- SbAs (antimony arsenide) (P6_3mc), (0001) facet: r2SCAN+D4 surface energy 0.18 J/m²
- BePt6IrTiSi(116) (I4mm): DFT (r2SCAN) surface energy 2.05 J/m²
- Bi12O20C(11-20) (R3): DFT (r2SCAN) surface energy 0.52 J/m²
- PdLi2Si(111) (F-43m): DFT (r2SCAN) surface energy 0.74 J/m²
- CsTl3Sn4S6 (P-1), (1-10) surface: r2SCAN+rVV10 surface energy 0.28 J/m²
- NbTa2B2(101) (P4/mbm): DFT (r2SCAN) surface energy 3.53 J/m²
- InCa3O(110) (Pm-3m): DFT (r2SCAN) surface energy 0.89 J/m²
- Tb2MnO8P(310) (I-4m2): r2SCAN+rVV10 surface energy 1.03 J/m²
- ErSrS2(0001) (R-3m): DFT (r2SCAN) surface energy 0.94 J/m²
- Mo2Tc (P42/mmc), (101) surface: r2SCAN+rVV10 surface energy 3.50 J/m²
- pyrochlore gadolinium stannate(210): DFT (r2SCAN) surface energy 1.92 J/m²
- VCu2AgSe4(001) (P-42m): DFT (r2SCAN) (remark: may be polar) surface energy 0.50 J/m²